ZnInGaO4 (R3m), chromium substitutional on gallium, ordered structure, charge state +1, 2 unpaired electrons, free-carrier scattering neglected, defect concentration 1 × 10²⁰ cm⁻³
functional: r²SCAN + T-matrix and Boltzmann transport
remark: this method missed its lab check on dopants that give free carriers; the defect's scattering is probably a little low; leaves out scattering by the defect's spin or reorientation; the real, disordered material conducts heat much less well
average rate of phonon scattering by defects at 0.5 THz: 0.0050 ns⁻¹
average rate of phonon scattering by defects at 1 THz: 0.064 ns⁻¹
average rate of phonon scattering by defects at 1.5 THz: 0.29 ns⁻¹
average rate of phonon scattering by defects at 2 THz: 1.1 ns⁻¹
average rate of phonon scattering by defects at 3 THz: 18 ns⁻¹
average rate of phonon scattering by defects at 4 THz: 10 ns⁻¹

methylated amorphous SiO2 (a model of SiOCH), with 2.8 Si-CH3 and 1.4 OH per nm², tricarbonyl(trimethylenemethane)ruthenium adsorbed on a full inhibitor layer of (dimethylamino)dimethyl(octyl)silane (bound by SiMe2(nOct)(NMe2) + H* → SiC10H23* + C2H7N; 0.7 per nm²), 1.45 nm² cell
functional: rev-vdW-DF2//r²SCAN+rVV10
remark: not checked against measurements; one patch of a glass that a learned potential made; the slab may have a lower form
molecular ΔE_ads (negative for binding): -0.49 eV

adsorbed AlCl3 on the hydroxylated (-111) surface of monoclinic HfO2, with 2.3 terminal and 2.3 bridging OH groups per nm², molecularly adsorbed at 0.76 per nm²
functional: RPA@PBEsol//r²SCAN+rVV10
remark: not checked against measurements; counts from the monomer, though the vapour can be largely dimers
adsorbate binding energy Eb (more negative = stronger binding): -3.14 eV